Calculated properties

r2SCAN on r2SCAN+rVV10 geometries gives a surface Ir atom (bonded to H and 9 Ir; 1.2 Å below the adsorbate-free surface's top heavy atom) beside reacted HCHO (split into CHO (on Ir and O) and H (on Ir)) on (2×2)-O_fcc/Ir(111) at θ_O = 0.25 (adsorbed at an areal density of 0.98/nm²) (remark: other products may be lower) a Bader charge of Ir (ground state) of 0.01 e and a Bader charge of Ir (with the core hole, counting its charge) of -0.19 e.